DFT results

With PBE0-D3(BJ)//ωB97X-D3(BJ), we obtain for the gas-phase dissociative ionization e⁻ + Ir(CO)(PMe3) → Ir(PMe3)⁺ + CO + 2 e⁻ (remark: not checked against measurements) a thermodynamic threshold (T = 0 K) of 9.05 eV.
With PBE0-D3(BJ)//ωB97X-D3(BJ), we obtain for the process e⁻ + Co(CO)2(NO)(N2) → Co(CO)(NO)(N2)⁻ + CO (DEA, gas phase) (remark: not checked against measurements; the double hybrid and the other functionals disagree) a thermodynamic threshold (T = 0 K) of -0.12 eV.
With B2GP-PLYP-D3(BJ)//ωB97X-D3(BJ), we obtain for gas-phase formation of the bare Ir⁺ ion via e⁻ + Ir(NH3) → Ir⁺ + NH3 + 2e⁻ (remark: not checked against measurements; spin-contaminated; a ground state's spin is unsure) a thermodynamic threshold (T = 0 K) of 9.80 eV.
With PBE0-D3(BJ)//ωB97X-D3(BJ), we obtain for the gas-phase dissociative electron attachment e⁻ + ZnEt(CF3) → ZnEt⁻ + CF3 (remark: not checked against measurements) a thermodynamic threshold (T = 0 K) of 2.26 eV.